Simulation summary

Cl<sub>6</sub>LiRbSn (P312) was studied in r2SCAN meta-GGA, where its mean electron effective mass equals 1.12 m_e.

YLuO2H2 (P-4m2) was studied in DFT (PBEsol), where its mean electron effective mass equals 0.67 m_e.

AgCl<sub>6</sub>Na<sub>2</sub>Rh (R3) was studied in r2SCAN+D3(BJ) (remark: doubtful), where its mean electron effective mass equals 3.97 m_e.

ordered Lu<sub>2</sub>Si<sub>0.5</sub>Ge<sub>1.5</sub>O<sub>7</sub> (R-3m) was studied in DFT-LDA, where its mean electron effective mass equals 0.35 m_e.

K<sub>2</sub>Sb<sub>2</sub>Th (P-3m1) was studied in MS1, where its mean electron effective mass equals 0.59 m_e.

Within r2SCAN meta-GGA, I<sub>6</sub>PoRb<sub>2</sub> (I4/m) is found to have a mean electron effective mass of 0.53 m_e.

LiIrAs2O6 (R3) was studied in TM (remark: doubtful: it relaxed to a cell whose proportions differ from the given one's by over 8%), where its mean electron effective mass equals 0.90 m_e.

LiSe<sub>2</sub>Y (R3m) was studied in WC, where its mean electron effective mass equals 0.63 m_e.

Within DFT-LDA, O<sub>3</sub>PtSr (Cmcm) is found to have a mean electron effective mass of 1.23 m_e.

CsI<sub>5</sub>STaTl (Imm2) was studied in r2SCAN+rVV10+SOC (remark: doubtful), where its mean electron effective mass equals 0.85 m_e.

Within mBJ, Cl<sub>4</sub>InK<sub>2</sub>Rb (P2/m) (remark: doubtful) is found to have a mean electron effective mass of 2.06 m_e.

Within TM, AlInN<sub>6</sub>Sc<sub>4</sub> (Amm2) is found to have a mean electron effective mass of 0.33 m_e.

Cs2Ca2Br5Cl (Amm2) was studied in r2SCAN meta-GGA, where its mean electron effective mass equals 0.47 m_e.

K2BaTa2O7 (I4/mmm) was studied in r2SCAN+D3(BJ), where its mean electron effective mass equals 0.46 m_e.

Within r2SCAN+D3(BJ)-ATM, ordered ZnS<sub>0.75</sub>Te<sub>0.125</sub>Se<sub>0.125</sub> (Pm) is found to have a mean electron effective mass of 0.18 m_e.

Within DFT (PBEsol), ordered Rb<sub>0.8</sub>Cs<sub>0.2</sub>H (R-3m) (remark: doubtful) is found to have a mean electron effective mass of 0.50 m_e.

ordered AgAlS<sub>1.5</sub>Se<sub>0.5</sub> (C2) was studied in DFT (PBEsol), where its mean electron effective mass equals 0.19 m_e.

Al<sub>2</sub>BGa<sub>2</sub>P<sub>5</sub> (R3m) was studied in optB88-vdW, where its mean electron effective mass equals 0.23 m_e.

ZnHfO3 (R3c) was studied in HSE06 hybrid DFT, where its mean electron effective mass equals 0.40 m_e.

Within DFT (PBEsol), O<sub>5</sub>PbZnZr (P-1) is found to have a mean electron effective mass of 0.33 m_e.

Within DFT-LDA, MoN<sub>4</sub>Zn<sub>3</sub> (I-42m) (remark: doubtful) is found to have a mean electron effective mass of 0.62 m_e.

Within DFT (PBEsol), AlNaS<sub>2</sub> (I-42d) is found to have a mean electron effective mass of 0.28 m_e.

Within r2SCAN meta-GGA, Al<sub>2</sub>GaN<sub>6</sub>Sc<sub>3</sub> (P3m1) is found to have a mean electron effective mass of 0.29 m_e.

Within HSE06 hybrid DFT, AuCuHgSiS4 (I-4) is found to have a mean electron effective mass of 0.18 m_e.